1. Mg6AuBi2 (P-62m), (10-10) surface, 19.8 Å film: HISS calculated band gap 0.00 eV
2. cubic LiTaCoAl (F-43m), (110) surface, film thickness 4.2 Å: r²SCAN surface energy 2.17 J/m2
3. hexagonal HCoOCl (P6_3mc), Fe on the Co site, 5.56% Fe doping: optPBE-vdW net spin moment of the cell 55 μB, largest spin moment on one atom 3.678 μB
4. rhombohedral La2PoH4 (R-3m), neutral Po vacancy defect, relative to the pure elements, supercell of 49 atoms: r²SCAN formation energy 3.39 eV
5. Co8ZnCdSi6 (R3): GGA-PBEsol density of states within about 0.4 eV of the Fermi level 0.748 states/eV per atom, spin polarisation near the Fermi level -24.45 %, largest spin moment on one atom 0.432 μB, energy of mixing from Co4ZnSi3 and Co4CdSi3 in the R3 structure 4.864 meV/atom
6. tetragonal ThOsSi3 (I4mm): HSE density of states within about 0.4 eV of the Fermi level 0.271 states/eV per atom
7. rhombohedral LiSr3TaO6 (R-3c), neutral Ta vacancy defect, relative to the pure elements, supercell of 44 atoms: r²SCAN (remark: doubtful: it includes the strain energy of another functional's geometry) formation energy 17.54 eV
8. rhombohedral Al7P4As3 (R3): PET-MAD-S 1.6 (machine-learned potential) shear modulus (Hill average) 43.97 GPa, Young's modulus (Hill average) 110.0 GPa, elastic constant C11 140.6 GPa, elastic constant C12 44.58 GPa, elastic constant C13 35.27 GPa, elastic constant C33 150.9 GPa
9. rhombohedral InCrO3 (R-3), (10-11) surface, film thickness 8.6 Å: HISS calculated band gap 2.16 eV
10. AgCuZn2 (R-3m), (11-20) surface, 4.1 Å film: SOGGA work function 3.89 eV
11. Heusler TiCo2Sn (Fm-3m), (110) surface, 8.5 Å film: DFT-LDA (remark: doubtful: it includes the strain energy of another functional's geometry) surface energy 1.98 J/m2
12. ZrTi2In5 (I4/mmm), (100) surface, 4.3 Å film: HSEsol calculated band gap 0.00 eV
13. ZrTiSn (P-62m): DFT-LDA (remark: doubtful: it includes the strain energy of another functional's geometry) formation energy -0.49 eV/atom
14. monoclinic TiPt3S3Se5 (Cm), Te on the Se site (site 5 of 5), 1/10 substitution: rVV10 (remark: doubtful: it relaxed to a cell whose proportions differ from the given one's by over 8%) substitution energy 0.22 eV
15. 9R-BaRuO3 (R-3m), As substituting for Ru (site 2 of 2), 1 in 6: HSE substitution energy -1.45 eV
16. monoclinic IrCo4Ni (C2): GGA-PBEsol volume 11.1 Å³/atom
17. trigonal Ti3FeS6 (P-31c): r²SCAN+rVV10 density of states within about 0.4 eV of the Fermi level 0.474 states/eV per atom, spin polarisation near the Fermi level -39.41 %, largest spin moment on one atom 3.436 μB
18. tetragonal Mg2NF (I4_1/amd): r²SCANh calculated widest gap near the Fermi level 3.620 eV, calculated gap between filled and empty levels 3.620 eV
19. tetragonal Sr2Pt3AuAs4 (P-4m2): r²SCAN lattice constant a 4.481 Å, lattice constant c 10.17 Å
20. tetragonal MoCr3Rh4 (I4/mmm), (100) surface, film thickness 3.7 Å: PBEsol+SOC (remark: not the ground state; doubtful: the run may have ended in a false, metastable or unconverged electronic or spin state) net magnetic moment 0.89 μB/atom
21. trigonal U2AsN2 (P-3m1): optB86b-vdW+SOC net magnetic moment 0.41 μB/atom
22. orthorhombic ScGaAlN3 (Cmc2_1), Mg on the Sc site, 1/4 substitution: r²SCANh calculated widest gap near the Fermi level 2.854 eV, calculated gap between filled and empty levels 0.788 eV, net spin moment of the cell 1 μB, largest spin moment on one atom 0.589 μB
23. tetragonal Pt5TlAs (P4/mmm), neutral antisite Pt on the As sublattice, supercell of 28 atoms: MGGAC density of states within about 0.4 eV of the Fermi level 0.504 states/eV per atom
24. monoclinic W3MoO8 (Cm), neutral W vacancy defect (site 1 of 3), supercell of 36 atoms: PBEsol+DMFT largest lasting moment of a d shell in the paramagnet 0.273 μB, largest instantaneous moment of a d shell 1.634 μB